Simulation summary

a-BiGaPbOx (Bi:Ga:Pb = 68:22:10) by r2SCAN with HSE06's shift (remark: a learned potential made the glass) => calculated Tauc gap 3.05 eV, refractive index at 633 nm 2.308
a-SiAlMgBOx (Si:Al:Mg:B = 58:20:14:8) by r2SCAN with HSE06's shift (remark: a learned potential made the glass) => calculated Tauc gap 6.42 eV, refractive index at 633 nm 1.552
a-SiKPMgOx (Si:K:P:Mg = 50:26:18:6) by r2SCAN with HSE06's shift (remark: a learned potential made the glass) => calculated Tauc gap 6.68 eV, refractive index at 633 nm 1.482
a-Al-Si-Y-O-N (cation ratio Al:Si:Y = 40:40:20, N/(N+O) = 0.3) by r2SCAN with HSE06's shift (remark: a learned potential made the glass) => calculated Tauc gap 4.88 eV, refractive index at 633 nm 1.816
amorphous Si62Al30Y8 oxynitride with 45% N by r2SCAN with HSE06's shift (remark: a learned potential made the glass) => calculated Tauc gap 4.77 eV, refractive index at 633 nm 1.835
a-SiBOx (Si:B = 62:38) by r2SCAN with HSE06's shift (remark: a learned potential made the glass) => calculated Tauc gap 8.31 eV, refractive index at 633 nm 1.464
a-Si-Y-Al-O-N (cation ratio Si:Y:Al = 41:32:27, N/(N+O) = 0.2) by r2SCAN with HSE06's shift (remark: a learned potential made the glass) => calculated Tauc gap 5.24 eV, refractive index at 633 nm 1.810
a-SnGeWOx (Sn:Ge:W = 50:30:20) by r2SCAN with HSE06's shift (remark: a learned potential made the glass) => calculated Tauc gap 3.62 eV, refractive index at 633 nm 1.881